* TaB2/ZnO(10-10) metal-semiconductor junction: r²SCAN interface energy 0.17 J/m²
* In/4H-SiC(000-1) metal-semiconductor junction: r²SCAN interface energy 1.48 J/m²
* LaH2/GaN(0001) metal-semiconductor junction: r²SCAN interface energy 0.61 J/m²
* ZrSi2/In2AsP(001) metal-semiconductor junction: r²SCAN interface energy -0.08 J/m²
* CaAl2/InAlP2(001) metal-semiconductor junction: r²SCAN interface energy -0.38 J/m²
* Rh on InP(110): r²SCAN interface energy -1.24 J/m²
* TiSi2/Ga2AsP(110) metal-semiconductor junction: r²SCAN interface energy 1.10 J/m²
* PdGa5 on AlP(001): r²SCAN interface energy 0.51 J/m²
* Rh/InAs(110) metal-semiconductor junction: r²SCAN interface energy 0.26 J/m²
* TaIr/diamond(111) metal-semiconductor junction: r²SCAN interface energy 3.65 J/m²
* Nb3Rh/ZnO(10-10) metal-semiconductor junction: r²SCAN interface energy -0.03 J/m²
* Ta5Sb4/Ge(110) metal-semiconductor junction: r²SCAN interface energy 1.12 J/m²